Calculated properties

compound  space group  functional  remark  result  experiment
P-3m1 Ba5Nb4O15(0001) on R3m MoS2(0001)  -  r2SCAN+rVV10  -  interfacial work of separation 0.382 J m-2; minimum distance across the interface d$_{min}$ 3.49 Å; potential step due to the interface dipole -0.564 eV  -
HgCdTe (Hg content 43.75%)/CdTe heterojunction (substrate: CdTe(110))  -  HSE06 with spin–orbit coupling  -  conduction band lineup (CdTe measured from Hg$_{0.4375}$Cd$_{0.5625}$Te) 0.526 eV; valence band lineup (Hg$_{0.4375}$Cd$_{0.5625}$Te measured from CdTe) 0.224 eV; theoretical energy gap of Hg$_{0.4375}$Cd$_{0.5625}$Te 0.517 eV; theoretical energy gap of CdTe 1.27 eV  -
Pb (001) in contact with TiO$_{2}$ (001) (anatase type)  -  r2SCAN+rVV10  this method failed a lab check: a work of adhesion's change between two substrates  interfacial work of separation 0.550 J m-2; work of adhesion (limited to the metal's work of cohesion) 0.547 J m-2; wetting angle 80.0 degrees  -
Al host with Sr solute at T = 800 K  -  r²SCAN  -  free energy of grain boundary segregation -1.55 eV; segregation energy at the most favorable site -2.55 eV; change in crystal volume due to one solute atom 25.8 Å^3  -
I4/mmm SrGa4(103) on Pnma Cs2S(101)  -  r2SCAN+rVV10  -  minimum distance across the interface d$_{min}$ 2.34 Å; potential step due to the interface dipole 2.54 eV  -
tetragonal Sn (110) on rhombohedral KPrTe$_{2}$ (0001)  -  r2SCAN+rVV10 with HSE06 band edges  this method failed a lab check: a barrier's change between two metals on one substrate; 4f levels left out  n-type barrier height 1.74 eV; p-type barrier height -0.140 eV  -
cubic LaPd$_{3}$ (100)/rhombohedral AlF$_{3}$ (11$\bar{2}$0) interface  -  r2SCAN+rVV10  this method failed a lab check: work of separation  interfacial work of separation 0.868 J m-2  -
fcc Pt (110)/cubic BAs (110) interface  -  r2SCAN+rVV10  -  minimum distance across the interface d$_{min}$ 2.10 Å; potential step due to the interface dipole 0.538 eV  -
InP/Hg$_{0.5}$Zn$_{0.1875}$Mg$_{0.3125}$S$_{0.1875}$Se$_{0.8125}$ heterojunction (substrate: InP(110))  -  HSE06 with spin–orbit coupling  -  valence band lineup (InP measured from Hg$_{0.5}$Zn$_{0.1875}$Mg$_{0.3125}$S$_{0.1875}$Se$_{0.8125}$) 0.370 eV; theoretical energy gap of InP 1.38 eV; theoretical energy gap of Hg$_{0.5}$Zn$_{0.1875}$Mg$_{0.3125}$S$_{0.1875}$Se$_{0.8125}$ 1.26 eV  -
hexagonal C (0001) on cubic HfO$_{2}$ (111)  -  r2SCAN+rVV10 with HSE06 band edges  this method failed a lab check: a barrier's change between two metals on one substrate  n-type barrier height 1.83 eV; p-type barrier height 3.60 eV  C on HfO2: Schottky barrier for electrons = 2.05 eV (graphene contact); the interface of C with HfO2: valence band offset = 2.6 eV (C's edge is the higher, 120 C ALD film on H-terminated diamond)
hexagonal BeO (10$\bar{1}$0)/rhombohedral KLuS$_{2}$ (10$\bar{1}$4) interface  -  r2SCAN+rVV10  -  interfacial work of separation 1.22 J m-2; minimum distance across the interface d$_{min}$ 2.23 Å; potential step due to the interface dipole 0.849 eV  -
Pnma LaLuO3(100) on Fd-3m Ge(110)  -  r2SCAN+rVV10 with HSE06 band edges  -  valence band lineup (LaLuO$_{3}$ measured from Ge) -3.54 eV; conduction band lineup (LaLuO$_{3}$ measured from Ge) 2.34 eV  -
cubic CrN (100)/zircon-type NbBO$_{4}$ (100) interface  -  r2SCAN+rVV10 with HSE06 band edges  -  valence band lineup (CrN measured from NbBO$_{4}$) 2.74 eV; conduction band lineup (CrN measured from NbBO$_{4}$) 0.0598 eV  -
P212121 ZnO2H2(101) on R-3c Al2O3(01-12), fit 2  -  r2SCAN+rVV10 with HSE06 band edges  -  valence band lineup (ZnO$_{2}$H$_{2}$ measured from Al$_{2}$O$_{3}$) -0.312 eV; conduction band lineup (ZnO$_{2}$H$_{2}$ measured from Al$_{2}$O$_{3}$) -3.59 eV  -
cubic Na$_{2}$S (110)/cubic Ge (110) interface, coincidence cell 3  -  r2SCAN+rVV10  -  interfacial work of separation 0.839 J m-2; minimum distance across the interface d$_{min}$ 2.37 Å; potential step due to the interface dipole -1.97 eV  -
Fm-3m Al(111) on Pm-3n Nb3Ge(111)  -  r2SCAN+rVV10  -  interfacial work of separation 3.29 J m-2; minimum distance across the interface d$_{min}$ 2.74 Å; junction contact potential 0.375 eV  -
ScOBr/MgPSe$_{3}$ van der Waals heterostructure  -  HSE06 with r2SCAN's spin-orbit shift  -  theoretical energy gap of MgPSe$_{3}$ 3.04 eV; theoretical energy gap of ScOBr 4.83 eV  -
I-42m Ag2ZnSnS4(110) on P63mc ZnS(10-10) [4H polytype]  -  r2SCAN+rVV10  -  interfacial work of separation 0.544 J m-2; minimum distance across the interface d$_{min}$ 2.10 Å; potential step due to the interface dipole 0.498 eV  -
tetragonal Th$_{2}$N$_{2}$Te (101)/triclinic In$_{4}$Sn$_{3}$O$_{12}$ (001) interface  -  r2SCAN+rVV10 with HSE06 band edges  -  valence band lineup (Th$_{2}$N$_{2}$Te measured from In$_{4}$Sn$_{3}$O$_{12}$) 2.88 eV; conduction band lineup (Th$_{2}$N$_{2}$Te measured from In$_{4}$Sn$_{3}$O$_{12}$) 2.15 eV  -
fcc Al (110)/zircon-type YVO$_{4}$ (100) interface  -  r2SCAN+rVV10  this method failed a lab check: work of separation  interfacial work of separation 0.823 J m-2  -
B2 HoRh (110)/cubic RbCl (110) interface, coincidence cell 4  -  r2SCAN+rVV10  this method failed a lab check: work of separation  interfacial work of separation 0.503 J m-2  -
La8Bi5Te  I-4  r²SCAN  -  first-stage gravimetric Mg uptake capacity 4.3 %  -
GaAs (001) with a Ho overlayer  -  r2SCAN with HSE06 band edges  this method failed a lab check: a barrier's change between two contacts on one III–V crystal; this method failed a lab check: a barrier's change between two nitrides or other such compounds on Si or Ge; 4f levels left out  n-type barrier height 0.0883 eV; p-type barrier height 1.14 eV  Ho on GaAs: Schottky barrier for electrons = 0.74 eV (film, 1e+16 carriers per cm³, MOCVD-grown GaAs, metal deposited in UHV, I-V)
Pnma MoO3(100) on Ama2 Sr2GeSe4(100)  -  r2SCAN+rVV10  -  interfacial work of separation 0.593 J m-2; minimum distance across the interface d$_{min}$ 2.52 Å; potential step due to the interface dipole 3.41 eV  -